When Cs3BiBr6 (space group P42/m) is calculated with r²SCAN+rVV10, the formation energy is -1.6 eV per atom.